First-principles data

Crystal & Space group & System & Method & Lattice parameter a [Å] & Lattice constant c [Å] & Volumetric mass density [g cm⁻³] & Mean nearest-neighbour distance [Å] & Shortest bond length from Te to its first coordination sphere [Å] & Maximum distance from Te to its first-shell neighbors [Å] & measured \\
\hline
2H-WTe₂ & P6₃/mmc & -0.8% uniaxial strain along [0001] & r2SCAN+rVV10 & 3.541 & 14.10 & 9.523 & 2.722 & 2.722 & 2.722 & unstrained WTe2 (Pmn21): density = 9.43 g/cm³ \\